Q: What does r2SCAN meta-GGA give for an In dangling-bond defect (two In–P back bonds, one In–O) in the interfacial region of Al2O3 on In-terminated InP(001) (0.4 Å into the InP from interface 2, the lower cation-terminated (001) face of InP against Al2O3, total charge 0, reaction: In• + HCl → In-Cl + H) (remark: one path at one site in one model; the released atom ends up bonded, not free; may include a change elsewhere in the stack; not checked against measurements)?
A: The initial-state energy on the reaction path, measured from the bare neutral dangling bond and isolated HCl is 0.25 eV, the apparent reaction barrier measured from the isolated neutral dangling bond and gaseous HCl is 0.44 eV and the final-state energy relative to the isolated neutral dangling bond and gas-phase HCl is -1.17 eV.

Task: estimate the r²SCAN+rVV10 result for Hf(NMe2)4 adsorbed on hydroxylated monoclinic ZrO2(001), with 7.5 bridging OH per nm² (associative (non-dissociative) adsorption at 0.93 nm⁻²) (remark: at best metastable, as a reacted form is lower in r2SCAN+rVV10).
Answer: Bader net charge on the adsorbed molecule or its fragments 0.11 e and vacuum energy level shift on adsorption -0.52 eV

Q: What does r²SCAN-D4/SMD//B3LYP-D4 give for H3O⁺-mediated In–N bond hydrolysis in InF2(H2O)–NHIn(OH)2(H2O) (InN cluster model) in aqueous solution (explicit solvation by 3 extra waters, 1 molar etchant, hydrolytic mechanism) (remark: this method missed its lab check; the change with temperature is unreliable; the metal has fewer neighbors than in many solids, so may react far more easily than its film; the metal may hold too few waters; ωB97M-V's barriers on metals are below measured ones; forms with a further bridge, which can be much lower, were left out)?
A: The log10 k (Eyring, per bond, k in s⁻¹, 80 °C, 1 M etchant) is 2.2 and the log10 k (Eyring, per bond, k in s⁻¹, 160 °C, 1 M etchant) is 4.3.

Task: estimate the r2SCAN meta-GGA result for N-site-doped AlN (P63mc, [Se]/([Se]+[N]) = 2.78%, N_Se = 1.3×10²¹ cm⁻³) (dopants neutral and periodically arranged, cell fixed at undoped r2SCAN, Wyckoff site symmetry m, no SOC) (remark: not checked against measurements).
Answer: doping-induced shift of the lowest level of the split valence band edge (majority spin) -0.553 eV, spectral weight carried by the lowest level split from the top of the valence band, for majority spin 8 %, majority-spin VB edge shift (doped − undoped), second-lowest split level 0.030 eV and host VBM character of the second-lowest VBM-derived majority-spin level 88 %

Q: What does r²SCAN+rVV10 give for Zr-site-substituted SrZrO3 in the perovskite structure (1 Ce per 8 f.u.) (space group P-1, zero stress, pseudocubic axes with a ≤ b ≤ c) (remark: not checked against measurements)?
A: The lattice parameter a is 4.119 Å, the unit cell parameter b is 4.126 Å, the lattice constant c is 4.128 Å, the V/f.u. is 70.14 Å^3, the mean bridging-anion bond angle between neighbouring octahedra is 154.1 deg and the largest cell-angle deviation Δθ_max from 90° is 0.6 deg.

Task: estimate the r2SCAN meta-GGA result for MgZnO2:Zr (space group Pmc2₁) with Zr substituting 12.5% of Zn, [Zr_Zn] = 2.6×10²¹ cm⁻³ (ordered-alloy model without spin-orbit coupling, periodic arrangement of neutral dopant atoms, undoped bulk r2SCAN cell dimensions) (remark: not checked against measurements; the host is distorted throughout the cell; the valence band edge is ill-defined).
Answer: doping shift ΔEv of the lowest-energy component of the split VB edge -0.491 eV, spectral weight of the lowest VBM-derived level 13 %, doping-induced shift of the second-lowest sublevel of the split valence band edge -0.067 eV and weight of the second-lowest split VBM level in the spectral function 44 %

Task: estimate the ωB97X-D3(BJ) result for the formation of Hf(CH3O)3(HCHO) and OH from Hf(CH3O)4 and a free O atom via gas-phase abstraction.
Answer: d(C-H) for the reacting bond of reactant 1 1.10 Å, Mayer bond order in reactant 1 of the C–H bond involved in the reaction 0.98, Hirshfeld charge of Hf in the first reactant 0.88 e and partial charge on the reacting carbon atom of the first reactant (Hirshfeld) -0.03 e

Task: estimate the r²SCAN+rVV10//rev-vdW-DF2 result for an atomic H adsorbate on the Si termination of NbSi2(10-12) after preadsorption of SiCl to a surface density of 3.9 per nm² (in-plane cell area 1.53 nm²) (remark: the same calculation in rev-vdW-DF2 missed its lab check on clean surfaces).
Answer: reaction energy of formation from gaseous H2 -0.11 eV and ΔE_ads relative to the clean surface (positive = weaker adsorption) 0.43 eV

Task: estimate the BEEF-vdW on rescaled rev-vdW-DF2 geometries result for one Zr atom filling a single Co vacancy 4.1 Å beneath the Al/Co-terminated (110) facet of CoAl (remark: the same calculation in rev-vdW-DF2 missed its lab check on pure metals).
Answer: substitution energy of Zr for Co relative to solid Zr and ferromagnetic bulk Co 2.74 eV

Q: What does DFT-LDA give for a bilayer of GaSe-type GaInS2 (S-Ga-In-S from the bottom) on ZrS2 sliding from AbC AccA to AbC BaaB stacking (atomic planes listed from the bottom, A/B/C for anions, layers strained to share one in-plane unit cell) (remark: not checked against measurements)?
A: The critical interlayer shear stress to slide out of AbC AccA stacking is 404 MPa.

Q: What does r2SCAN meta-GGA give for indium(III) arsenide (InAs) (space group F-43m, #216) (stretched along [100] with all other stress components relaxed to a constant 8 GPa hydrostatic pressure, stress and strain in excess of their hydrostatic values) (remark: past the first instability in r2SCAN)?
A: The enthalpy per atom at 32.5% tensile strain relative to zero strain is 472.5 meV/atom.

Q: What does binary-encounter-Bethe (BEB) theory on G0W0 levels//ωB97X-D3(BJ) give for gaseous RhF(NH2) (name: amidofluororhodium) (remark: not checked against measurements; a ground state's spin is unsure)?
A: The electron-impact total ionization cross section (TICS) at 10 eV is 0.0659 Å², the electron-impact total ionization cross section (TICS) at 12 eV is 0.578 Å², the electron-impact total ionization cross section (TICS) at 15 eV is 1.72 Å², the electron-impact total ionization cross section (TICS) at 20 eV is 3.81 Å², the electron-impact total ionization cross section (TICS) at 30 eV is 6.70 Å² and the electron-impact total ionization cross section (TICS) at 50 eV is 9.25 Å².

Task: estimate the ωB97M-V/SMD//B3LYP-D4 with 12 explicit outer waters plus a DLPNO-CCSD(T) correction found without them result for the reaction between neutral C2H3N3 and the [Ag(C2H3N3)(H2O)2]⁺ cation in water that yields [Ag(C2H3N3)2]⁺ and releases 2 H2O (ligand, in any protonation state: 1,2,4-triazole) (remark: the same calculation in ωB97M-V/SMD missed its lab check; the method's mean absolute error on like measurements is 2.3 log units).
Answer: log10 of the association constant at 25 °C 5.0

Task: estimate the r²SCAN-D4/SMD//B3LYP-D4 with no outer waters result for the aqueous conversion of [TiCl(OH)3(H2O)2]⁻ (distorted octahedral, doublet) to [TiCl(OH)3]⁻ (tetrahedral, doublet) (balanced by liquid water) (remark: not checked against measurements).
Answer: ΔG°(25 °C) 1.8 kJ/mol

Q: What does B2GP-PLYP-D3(BJ)//ωB97X-D3(BJ) give for the gas-phase dissociative ionization e⁻ + Pd(NH2)(hfac) → Pd(hfac)⁺ + NH2 + 2 e⁻ (hfac: hexafluoroacetylacetonato) (remark: not checked against measurements)?
A: The 0 K thermochemical limit for the reaction is 10.91 eV.

Q: What does r²SCAN ΔSCF give for the B_{Ga}-Zn_{Ga} associate in zinc-blende gallium(III) arsenide (space group F-43m, #216) (charge -1, atom: As with 1 B at 2.15 Å, 1 Zn at 2.47 Å and 2 Ga at 2.47 Å, 2.1 Å from the defect) (remark: such values missed their lab check; one k-point can split like atoms by about 0.3 eV)?
A: The binding-energy shift of the As 3d photoemission peak from its position in the defect-free material is -0.30 eV, the initial-state As 3d binding-energy shift with respect to the pristine crystal is -0.32 eV and the screening contribution to the As 3d binding-energy shift with respect to the pristine crystal is 0.02 eV.